First-principles data

| formula | case | functional | remark | free-surface segregation energy from a substitutional site in bulk CuAl2 (negative if bound) (solute on the Ti fracture surface) [eV] |
|---|---|---|---|---|
| P substituting for Al at the coincidence interface of Al-terminated θ-CuAl2(001) with Ti(0001) | one solute atom per 1.08 nm², matched at 3:15 surface cells, rotated by 15°, Ti strained by 0.1% and -3.6% | r²SCAN | not checked against measurements; an idealized interface, with no sites tried inside the Ti; the partner has distorted; may depend strongly on the coverage; the host has moments that may be an artifact; the interface was relaxed in a higher electronic state; the conductor would break within itself first; the fracture surfaces are metastable | -2.45 |